* amorphous InGaZnO4 of low density (4.75 g/cm³), O atom (bonded to 3 In; 3.05 Å from the defect) at an O vacancy (charge +2; the missing O was bonded to 3 In; nearest metals In at 2.2 Å, In at 2.3 Å, In at 2.6 Å, Ga at 3.3 Å and Zn at 3.7 Å): HSE06 on r2SCAN geometries (remark: such values missed their lab check; a learned potential made the glass; includes a lasting rearrangement of the glass) oxygen-17 quadrupolar coupling C_Q 5.86 MHz
* H-terminated Si(110) (one H per surface Si atom), etch step (*Si)(*SiH)2SiH + H2O(g) → (*Si)(*SiH)SiH(OH) + *SiH2 (H2O breaking the Si-Si chain bond), 1.25 nm² cell: r2SCAN+rVV10 Si-O distance at the transition state (a bond that the reaction forms) 1.81 Å, Si-H distance at the transition state (a bond that the reaction forms) 1.88 Å, oxygen–hydrogen separation in the transition state for the bond that breaks 1.12 Å, TS bond distance of the Si–Si bond cleaved in the reaction 3.09 Å, transition-state imaginary frequency ν‡ (lower limit) 614 cm⁻¹
* (111)-cut slab of cubic HfO2 (P-43m) with 8 cationic layers and vacuum on both sides, bare, held to its symmetry: LDA on r2SCAN+rVV10 geometries (remark: not checked against measurements; keeps its phase only while its symmetry is held) surface energy (mean of both faces) 1.42 J/m2, energy above the bulk monoclinic (P21/c) polymorph 373.2 meV per cation, absolute difference in E_vac between the top and bottom surfaces 0.04 eV
* the gas-phase dissociative electron attachment e⁻ + TaF5(PMe3) → TaF4(PMe3)⁻ (as loosely held pieces) + F: PBE0-D3(BJ)//ωB97X-D3(BJ) (remark: not checked against measurements) 0 K thermochemical limit for the reaction 5.13 eV
* hexagonal gallium nitride, Cu at the Ga position, charge -1, spin 1/2, about Cs symmetry, nucleus: Ga with 4 N at 1.92 to 1.97 Å, 3.14 Å from the atom with the most spin: r2SCAN on HSE06 geometries ⁶⁹Ga quadrupole coupling constant -8.65 MHz, Voronoi atomic spin population ρ 0.001 electrons
* ligand exchange [Ge(OH)6]²⁻ + C6H8O7 → [Ge(C6H4O7)(OH)2(H2O)]²⁻ + 3 H2O in water, ligand, in any protonation state: citrate: r2SCAN-D4/SMD//B3LYP-D4 with no outer waters (remark: not checked against measurements, and ωB97M-V/SMD's mean absolute error on binding constants is 8.1 log units) logarithm of the equilibrium constant (log_10 K) at 25 °C 26.6
* HNMe2 adsorbed on bare α-quartz SiO2(0001), closed by siloxane bridges, coverage 0.70 per nm², intact: RPBE-D3//r2SCAN+rVV10 (remark: not checked against measurements) E_ads (negative for stable adsorption) -0.33 eV
* [WO(OH)(H2O)4]²⁺(aq), octahedral, doublet: ωB97M-V/SMD//B3LYP-D4 with 12 explicit outer waters average total IAO charge on the outer-sphere water molecules 0.78 e
* amorphous InGaO_x (In/Ga = 3/1), O atom (bonded to 2 In and 1 Ga; 3.15 Å from the defect) at an O vacancy (charge 0; the missing O was bonded to 2 In and 1 Ga; nearest metals Ga at 1.6 Å, In at 2.0 Å, In at 2.2 Å, Ga at 3.0 Å and In at 3.5 Å): r2SCAN meta-GGA (remark: such values missed their lab check; a learned potential made the glass; the sign means little, as η is near 1) oxygen-17 quadrupolar coupling C_Q 4.58 MHz, asymmetry parameter η of the electric field gradient tensor 0.95
* cubic nickel monoaluminide (NiAl) (space group Pm-3m), ledge along [1-11] on the (110)-oriented surface, unreconstructed, one layer high, from the vicinal (5 4 -1) surface with terraces 10.5 Å wide: RPBE on rescaled PBEsol geometries (remark: such dipoles came out smaller than the few measured ones) step-edge dipole p_step per unit cell along the step (positive if the work function drops) 0.170 D
* isolated Fe atom on suspended pristine single-layer h-BN, at the transition state for passing through: r2SCAN+rVV10 normal distance to the central plane of the 2D layer 0.08 Å, atoms-in-molecules (AIM) charge on Fe 0.64 e, Hirshfeld-partitioned spin magnetization on Fe 2.19 μ_B, total magnetization 2 μ_B, closest Fe–N distance 1.82 Å, closest Fe–B distance 1.86 Å
* Si3N4(0001) (β phase, NH2: 6.0 nm⁻², NH: 6.0 nm⁻²), C atom (in C4H14HfN3; bonded to 3 H and N; one of 4 alike) of the adsorbed product of the step N-Hf(NMe2)3* + NH3 → N-Hf(NH2)(NMe2)2* + HNMe2 (earlier: Hf(NMe2)4 binds at N-H and loses NMe2 as HNMe2), coverage 0.67 per nm²: PBEsol ΔSCF on r2SCAN+rVV10 geometries (remark: its lab check passed, but had no case like this; the product may have lower forms) carbon 1s ionisation energy referred to the adsorbate-free surface's vacuum level after calibration against a single measured line 289.20 eV